Simulation summary

a (0001)-cut slab of B4 (wurtzite, P63mc) ZnO with 10 cationic layers and vacuum on both sides (2×2 supercell, 2 F⁻ adsorbed on the positive surface and as many H⁺ on the negative surface per 36 Å² cell) was studied in r2SCAN+rVV10 (remark: not checked against measurements; sensitive to the arrangement of H; the k-mesh can miss a band edge), where its electron affinity χ of the positively poled surface, referenced to the bulk conduction band minimum equals 5.96 eV and its χ (bulk CBM, P⁻ surface) equals 3.47 eV. Within one-shot HSE06 on r2SCAN+rVV10 orbitals and geometries, a free-standing (101) film of 6 cation layers cut from anatase (I41/amd) TiO2 (2×1 cell, bare, doped with 1 Ce for Ti per 39 Å² cell, dopants in the second cation layer) (remark: not checked against measurements; one-shot gaps come out too wide in this compound; the k-mesh can miss a band edge) is found to have an electron affinity (EA) at the face closest to the dopants of 3.79 eV, a χ (surface far from the dopants) of 3.80 eV and a theoretical energy band gap (counting any surface states) of 4.59 eV. a free-standing (011) film of 7 cation layers cut from non-polar orthorhombic (Pbcn) ZrO2 (indexed on a 5.0 × 5.6 × 5.2 Å cell, bare) was studied in HSE06 on r2SCAN+rVV10 geometries (remark: not checked against measurements; the Pbcn crystal isn't quite a minimum; it may have no barrier to the lower form; only metastable; the k-mesh can miss a band edge), where its depth of the conduction band minimum below the vacuum level, averaged over both faces equals 1.44 eV. Within one-shot HSE06 on r2SCAN+rVV10 orbitals and geometries, a free-standing slab model of the anatase (I41/amd) TiO2 (101) surface containing 6 cation layers (bare 2×1 supercell of 39 Å² with 2 Gd substituting for Ti and 1 O vacancy, dopants in cation layer 2 from the surface) (remark: not checked against measurements; one-shot gaps come out too wide in this compound; the k-mesh can miss a band edge; 4f levels left out) is found to have an electron affinity (EA) at the face closest to the dopants of 3.62 eV, a χ (surface far from the dopants) of 4.12 eV and a theoretical energy band gap (counting any surface states) of 4.27 eV. Within one-shot HSE06 on r2SCAN+rVV10 orbitals and geometries, a substrate-free HfO2 film 8 cation layers thick, cut parallel to the (011) plane of the monoclinic P21/c crystal (added O coverage of 3 per 37 Å² on each face, bound as peroxide) (remark: not checked against measurements; the k-mesh can miss a band edge) is found to have an electron affinity from the bulk CBM, averaged over both surfaces of 3.46 eV. Within one-shot HSE06 on r2SCAN+rVV10 orbitals and geometries, a free-standing (111) film of 6 cation layers cut from cubic (fluorite, Fm-3m) CeO2 (1×2 cell, bare) (remark: not checked against measurements; one-shot gaps come out too wide in this compound; the k-mesh can miss a band edge) is found to have an electron affinity from the bulk CBM, averaged over both surfaces of 2.78 eV. a free-standing (001) film of 6 cation layers cut from θ (C2/m) Al2O3 (indexed on a 11.8 × 2.9 × 5.6 Å cell, at -2% biaxial strain, bare) was studied in one-shot HSE06 on r2SCAN+rVV10 orbitals and geometries (remark: not checked against measurements; the k-mesh can miss a band edge), where its electron affinity from the bulk CBM, averaged over both surfaces equals 4.39 eV. Within one-shot HSE06 on r2SCAN+rVV10 orbitals and geometries, a free-standing (11-20) film of 10 cation layers cut from wurtzite (P63mc) GaN (with 3 H2O taken up on each face per 29 Å² cell) (remark: not checked against measurements; sensitive to the arrangement of H; the k-mesh can miss a band edge) is found to have an electron affinity from the bulk CBM, averaged over both surfaces of 3.08 eV. Within HSE06 on r2SCAN+rVV10 geometries, a free-standing α-PbO2-type (Pbcn) SnO2(100) slab with 2 cation layers (Miller indices referred to a 4.7 × 5.7 × 5.2 Å cell, clean surface) (remark: not checked against measurements; the k-mesh can miss a band edge) is found to have an electron affinity from the bulk CBM, averaged over both surfaces of 6.46 eV. a freestanding Hf0.5Zr0.5O2 membrane with (001) faces and 6 cation layers, derived from the tetragonal P42/nmc polymorph (layered order with alternate Hf and Zr planes, 3.6 × 3.6 × 5.2 Å reference cell for indices, +1.5% biaxial lattice strain, no surface passivation) was studied in one-shot HSE06 on r2SCAN+rVV10 orbitals and geometries (remark: not checked against measurements; it may have no barrier to the lower form; only metastable; the k-mesh can miss a band edge), where its electron affinity from the bulk CBM, averaged over both surfaces equals 2.91 eV. Within r2SCAN+rVV10, an isolated slab of 10 cation layers cleaved from bulk rutile GeO2 (P42/mnm) along the (001) plane (2×2 in-plane cell, uptake of 4 HF per face per 78 Å²) (remark: not checked against measurements; sensitive to the arrangement of H; the k-mesh can miss a band edge) is found to have an electron affinity from the bulk CBM, averaged over both surfaces of 5.23 eV. a free-standing α-PbO2-type (Pbcn) TiO2(001) slab with 6 cation layers (orientation referred to a 4.5 Å × 5.5 Å × 4.9 Å cell, 2×1 periodic cell, after adsorption of 3 H2O per 50 Å² on each face) was studied in one-shot HSE06 on r2SCAN+rVV10 orbitals and geometries (remark: not checked against measurements; sensitive to the arrangement of H; one-shot gaps come out too wide in this compound; the k-mesh can miss a band edge), where its electron affinity from the bulk CBM, averaged over both surfaces equals 2.66 eV.